AM05 gives FeRuSi [Cmcm] (remark: doubtful: it includes the strain energy of another functional's geometry) a ΔEf of -0.44 eV/atom.
PET-OMAD-S (machine-learned potential) predicts that Hf2Nb7C6 [P1] has a ΔEf of -0.67 eV/atom.
N12 predicts that Sr2Ca2SiGe3N4 [Pm] has a ΔEf of -0.53 eV/atom.
DFT (PBEsol) gives BiInAuAgSn [P3m1] a ΔEf of 0.10 eV/atom.
hybrid DFT (HSE06) predicts that NaCl-type BaPo has a ΔEf of -1.83 eV/atom.
AM05 predicts that SrCaAuAsO6 [Cm] (remark: doubtful: it includes the strain energy of another functional's geometry) has a ΔEf of -1.67 eV/atom.
DFT (r2SCAN) predicts that Zr3N2 [Immm] has a ΔEf of -1.61 eV/atom.
DFT (r2SCAN) predicts that Cu5ScY4 [P4/mmm] has a ΔEf of -0.24 eV/atom.